{"compound": "the gas-phase dissociative electron attachment e⁻ + PPhCl2 → PPhCl + Cl⁻", "method": "CCSD(T)//ωB97X-D3(BJ)", "remark": "not checked against measurements", "thermochemical threshold at 0 K [eV]": -0.28}
{"compound": "free-standing (001) slab of monoclinic (P21/c) Hf0.5Zr0.5O2 with 6 cation layers", "system": "Hf/Zr alternating planes, 2×1 cell, bare surfaces, 2 Y_Hf and 1 V_O per 53 Å² cell, dopants in the subsurface cation layer of the face whose vacuum level was lower before doping", "method": "one-shot HSE06 on r2SCAN+rVV10 orbitals and geometries", "remark": "the same calculation in r2SCAN+rVV10 missed its lab check", "segregation energy ΔE_seg (zero for Y at the film centre, negative = more stable) [eV per Y]": -0.149}
{"compound": "Si0.5Ge0.5(100)-(2×1), with one F on each dimer atom", "system": "etch step (*Ge)2(*GeF)SiF + F(g) → (*Ge)(*GeF)SiF2 + *Ge• (F• breaking the Si-Ge back bond, from the Si side), at a site where one Si atom starts bonded to F at 1.59, Ge at 2.38, Ge at 2.39, Ge at 2.46 Å, 1.22 nm² cell", "method": "r2SCAN+rVV10", "remark": "this method missed its lab check on barriers; no saddle was found; one random arrangement of the alloy; semilocal DFT tends to lower or remove radicals' barriers", "activation energy from the initial state [eV]": 0.00}
{"compound": "an O vacancy near the interface of SiO2 on Si0.75Ge0.25(001) strained to Si", "system": "0.3 Å into the Si0.75Ge0.25 from interface 1", "method": "HISS", "remark": "one site in one model; shallow levels aren't counted", "lowest-energy charge state over the entire Si0.75Ge0.25 bandgap [e]": 0.00}
{"compound": "Ti", "space_group": "P6_3/mmc, no. 194", "system": "Cl interstitial, in equilibrium with HCl and H2 at 1 bar each, compound phases excluded", "method": "r²SCAN", "remark": "not checked against measurements", "base-10 logarithm of the solid solubility of chlorine at 100 °C in atoms per matrix atom": -9.6, "base-10 logarithm of the solid solubility of chlorine at 400 °C in atoms per matrix atom": -7.7, "base-10 logarithm of the solid solubility of chlorine at 800 °C in atoms per matrix atom": -6.8}
{"compound": "aluminum nitride (AlN)", "system": "Sc substitutional on Al adjacent to a Si substitutional on Al, charge -1, C1 symmetry, atom: the defect's Si, with 3 N, 1 Al and 1 Sc as neighbours", "method": "r²SCAN", "Einstein frequency along the stiffest axis (all other atoms fixed) [cm⁻¹]": 550, "ν̃_E (intermediate-stiffness axis, all other atoms fixed) [cm⁻¹]": 498, "Einstein-oscillator wavenumber ν̃_E for one atom vibrating along its axis of smallest force constant in an otherwise rigid lattice [cm⁻¹]": 338}
{"compound": "o-HfO2", "space_group": "Pca2_1, no. 29", "system": "In substitutional on Hf, charge +1, spin 1, about C1 symmetry, nucleus: In with 7 O at 2.06 to 2.44 Å, part of the defect, 2.33 Å from the atom with the most spin", "method": "HSE06", "remark": "a lower, rearranged state exists; the electron may be partly the host's own; the isotropic part lacks core polarization", "A(¹¹⁵In) principal value (smallest in magnitude) [MHz]": -82.6, "indium-115 hyperfine tensor eigenvalue with the second-largest absolute value [MHz]": -85.5, "¹¹⁵In hyperfine A-tensor eigenvalue with the largest absolute value [MHz]": -86.2}
{"compound": "gas-phase reactant complex of CoCl2 + CH3CH(CH3)OH -> Co(CH3CH(CH3)O)Cl + HCl (protolysis)", "system": "multiplicity = 4", "method": "ωB97X-D3(BJ)", "entropy difference ΔS vs. free reactants (298 K, 1 bar) [J/(mol K)]": -140.7, "net charge of the first reactant fragment from Hirshfeld population analysis [e]": -0.25, "α minus β electron population on the first reactant's atoms": 2.94}
{"compound": "reaction Si2Cl6* → 2 SiCl3* on Si-terminated IrSi(011) (axes b < a < c) precovered with 7.6 Si per nm²", "system": "simulation cell of 1.57 nm² in the surface plane", "method": "r2SCAN+rVV10//rev-vdW-DF2", "remark": "the same calculation in rev-vdW-DF2 missed its lab check on clean surfaces' barriers; only an estimate, as no saddle converged", "forward barrier Ea,fwd, referenced to the adsorbed reactant [eV]": 1.32, "TS energy vs. gas-phase reactant [eV]": 0.71}
{"compound": "cassiterite (SnO2)", "system": "Hg substitutional on Sn, spin magnetic moments of 1 and 0 μB in charge states -1 and -2, respectively", "method": "HSE06", "remark": "such barriers missed their lab check, and real ones can be far lower", "classical electron capture barrier at charge -1 from the configuration coordinate diagram [eV]": 0.01, "Marcus barrier for electron capture in charge state -1 [eV]": 0.00, "hole capture barrier from Marcus theory (initial charge state -2) [eV]": 0.57}
{"compound": "hydrolytic splitting of the Ge–Ge bond of the Ge model cluster Ge(GeH3)3-GeH3 in water with the help of H3PO4", "system": "explicit solvation by 3 extra waters, 1 molar etchant, direct channel, not via an adduct", "method": "B3LYP-D4/C-PCM", "remark": "this method missed its lab check; ωB97M-V's barriers for Ge and SiGe are far above those from measured etch rates", "Gibbs free energy increase at 25 °C between the two points that define the ωB97M-V barrier [kJ mol⁻¹]": 183.9}
{"compound": "InGaZnO4 in the amorphous phase", "system": "H atom (neighbours Zn at 1.64 Å (which has 3 O), In at 1.98 Å (5 O); nearest O at 2.70 and 2.76 Å) at an O vacancy holding one H (charge 0; as H on metal; the missing O was bonded to 3 In and 1 Zn; nearest metals Zn at 1.8 Å, In at 2.2 Å, In at 2.4 Å, In at 2.6 Å and Zn at 3.0 Å)", "method": "LAK on r2SCAN geometries", "remark": "a learned potential made the glass; it may ionize in a larger cell; this form is never the stable one in HSE06", "atomic s spin population ρs in the PAW sphere [electrons]": 0.001}